Simulation summary

Compound  Method  Remark  Result
electron-impact cracking of WSF₂ gas to WF₂⁺ + S + 2e⁻  r2SCAN-D4//ωB97X-D3(BJ)  not checked against measurements  thermochemical onset at 0 K 14.00 eV
the gas-phase dissociation MoBr(CO) → MoBr + CO  CCSD(T)//ωB97X-D3(BJ)  not checked against measurements  bond dissociation energy D_0 1.38 eV